We ran HSE06 on Sn on Si's site next to interstitial C in diamond cubic Si in Fd-3m (charge +1, spin 1/2, about Cs symmetry, nucleus: Si with 1 C at 1.82 Å and 3 Si at 2.34 to 2.40 Å, 1.82 Å from the atom with the most spin) (remark: sensitive to the k-mesh) and found that its spin-up minus spin-down electron count in the atom's Voronoi cell is 0.015 electrons, its s-orbital spin population in the atom's PAW sphere is -0.003 electrons, its integrated p spin density inside the atomic PAW sphere is -0.008 electrons and its d-projected spin magnetization within the atom's PAW sphere is 0.011 electrons.
We ran DD-PBE0 on HSE06 geometries on a N–P defect pair (N_C–P_C) in 4H-SiC in P63mc (4H polytype, charge +1, spin 1/2, on the hexagonal site of C and the hexagonal site of C, about C1 symmetry, nucleus: Si with 2 C at 1.85 Å, 1 N at 1.88 Å and 1 P at 2.20 Å, with the most spin) (remark: sensitive to the k-mesh) and found that its spin-up minus spin-down electron count in the atom's Voronoi cell is 0.219 electrons.
When a C–vacancy defect pair (C_N–Va_N) in beta-Si3N4 in P63/m (charge -1, spin 1/2, on the N site with 3 Si at a mean 1.73 Å and the N site with 3 Si at a mean 1.74 Å, about Cs symmetry, nucleus: Si with 2 N at 1.77 Å and 1 C at 1.78 Å, 3.0 Å from the atom with the most spin) is calculated with HSE06, the spin-up minus spin-down electron count in the atom's Voronoi cell is 0.128 electrons, the s-orbital spin population in the atom's PAW sphere is 0.027 electrons, the integrated p spin density inside the atomic PAW sphere is 0.036 electrons and the d-projected spin magnetization within the atom's PAW sphere is 0.008 electrons.
When a F–N defect pair (F_O–N_O) in monoclinic HfO2 in P21/c (charge +1, spin 1/2, on the O site with 3 Hf at a mean 2.08 Å and the O site with 3 Hf at a mean 2.08 Å, about C1 symmetry, nucleus: Hf with 6 O at 2.03 to 2.24 Å and 1 N at 2.18 Å, 2.18 Å from the atom with the most spin) is calculated with r2SCAN on HSE06 geometries (remark: this charge is never the stable one), the spin-up minus spin-down electron count in the atom's Voronoi cell is -0.009 electrons.